DFT results

r2SCAN run on ordered CdTe0.5S0.5(102) surface (I-42d, No. 122) finished: surface energy per unit area = 0.34 J m⁻²
Boltzmann equation in r²SCAN run on AlGaAg2Te4 (I-4, No. 82), temperature: 300 finished: average κL at 300 K (BTE, r2SCAN) = 1.66 W m⁻¹ K⁻¹, minimum principal component of κph(300 K) from the BTE at the r²SCAN level = 1.61 W m⁻¹ K⁻¹, lattice thermal conductivity anisotropy ratio κ_max/κ_min at 300 K (BTE, r2SCAN) = 1.05, average phonon linewidth-to-frequency ratio at 300 K from the Boltzmann transport equation with r2SCAN = 2.75 %, coherence fraction κC/(κP + κC) at 300 K from r2SCAN BTE calculations = 4.63 %
Ziman's formula (on r²SCAN's electron-phonon coupling, with PBEsol's spin-orbit correction) run on ZrHf2ScC4 (R-3m, No. 166), spin-orbit: if heavy finished: temperature coefficient of resistivity (TCR) due to electron-phonon scattering at 300 K = 0.503 % per K
r2SCAN run on Ba2CsGeO4F (I4/mcm, No. 140) finished: εs = 12.7
Meep, on r²SCAN run on Co2Si (Pnma) finished: image contrast of the mask's dense lines = 98.5 %, reticle-induced offset in best focus between two pitches = 6.0 nm
r2SCAN run on RuHoAsO(103) surface (P4/nmm, No. 129) finished: surface energy per unit area = 1.38 J m⁻²
r²SCAN, from the optical spectrum run on GaLi3Ge2 (Cmcm, No. 63) finished: plasma frequency of the Drude term = 5.88 eV
r2SCAN run on MoVTaSi6 (P2, No. 3) finished: calculated density = 6.81 g/cm3, E_hull (compound itself excluded from the hull) = 31 meV atom⁻¹, cohesive energy (E_coh) = 5.56 eV atom⁻¹, density of states at the Fermi level = 0.36 per eV per atom
r²SCAN+rVV10 run on Sn2As3P (Pbam) finished: κL along a at 300 K (BTE, r2SCAN) = 2.92 W m⁻¹ K⁻¹, BTE-calculated b-direction phonon thermal conductivity κph at 300 K in r2SCAN = 1.07 W m⁻¹ K⁻¹, κph ∥ c (300 K, BTE, r2SCAN) = 17.94 W m⁻¹ K⁻¹, phonon mean free path at 50% cumulative lattice thermal conductivity at 300 K (BTE, r2SCAN) = 50.7 nm, Tr(κL)/3 of the isotopically pure material at 300 K (BTE, r2SCAN functional) = 7.64 W m⁻¹ K⁻¹, 4-phonon to total scattering rate ratio for heat-carrying modes (phonon BTE, r2SCAN, 300 K) = 8.3 %
r2SCAN run on Al13Mg3O2 (P4mm, No. 99) finished: formation energy per atom = -0.61 eV atom⁻¹
LDA run on AgLa2Si3 (P-6m2, No. 187) finished: B0 = 92 GPa
Boltzmann equation in r²SCAN+rVV10 run on Bi2CdCa2 (Cmc21, No. 36) finished: wave-like tunneling fraction of the lattice thermal conductivity at 300 K from r2SCAN with van der Waals corrections = 20 %, lattice thermal conductivity anisotropy ratio κ_max/κ_min at 300 K (BTE, r2SCAN) = 1.44, minimum principal component of κph(300 K) from the BTE at the r²SCAN level = 0.49 W m⁻¹ K⁻¹, mean relative phonon linewidth at 300 K (dispersion-corrected r2SCAN) = 6.1 %, average κL at 300 K (BTE, r2SCAN) = 0.57 W m⁻¹ K⁻¹